double perovskite LiLa2RuO6(1 0 0) slab by r²SCAN -> surface energy 1.07 J/m²
AlTaN2 (space group P63mc), (10-11) surface by r²SCAN (remark: may be polar) -> surface energy 1.97 J/m²
PtSi2(1 1 0) slab (space group Cmce) by r²SCAN -> surface energy 0.85 J/m²
TlSnSbO6(0001) slab (space group P312) by r²SCAN -> surface energy 0.89 J/m²
Pb2PtSn3O12(1 1 -3) slab (space group P2/c) by r2SCAN+rVV10 -> surface energy 1.41 J/m²
SrMg2As2(01-11) slab (space group P-3m1) by r2SCAN+rVV10 -> surface energy 0.67 J/m²
SrZnO2 (space group Pnma), (101) surface by r2SCAN+rVV10 -> surface energy 1.11 J/m²
GdHg7Zn8PSe8S7(1 1 -1) slab (space group Cm) by r2SCAN+rVV10 -> surface energy 0.48 J/m²